Task: estimate the r²SCAN result for Co substituting for Nb in Nb3Se4 in P63/m (1 in 12) (remark: doubtful: it includes the strain energy of another functional's geometry).
Answer: substitutional energy 1.79 eV

Task: estimate the HISS result for La$_{12}$PdAuIn$_4$ in P$\bar{6}$2m.
Answer: elastic modulus C$_{33}$ 46.77 GPa, elastic modulus C$_{44}$ 22.30 GPa, maximum phonon frequency at Γ (simulation cell) 124.4 cm⁻¹, ν (Hill average) 0.308, isotropic aggregate V$_P$ 2.940 km s⁻¹ and v$_t$ (polycrystal) 1.548 km s⁻¹

Q: What does LDA give for Fe$_4$Pt$_2$Pd$_3$(100) surface in C2/m (8.0-Å-thick slab) (remark: doubtful: it includes the strain energy of another functional's geometry)?
A: The γ$_{surf}$ is 2.49 J m⁻².

Q: What does HSE give for a neutral Al-on-Ba antisite defect (AlBa) (14-fold site) in Ba$_5$Al$_6$ in P$\bar{6}$m2 (Al-rich environment, 33 atoms per supercell) (remark: doubtful: it includes the strain energy of another functional's geometry)?
A: The formation energy E$_f$ is 1.19 eV.